NH/hydroxylated α-Al2O3(0001), bridging OH density 15.3 nm⁻², 0.73 intact molecules per nm²
functional: HSE06-D3//r2SCAN+rVV10
remark: not checked against measurements; at best metastable, as a reacted form is lower in r2SCAN+rVV10
adsorption energy (negative if bound): -0.53 eV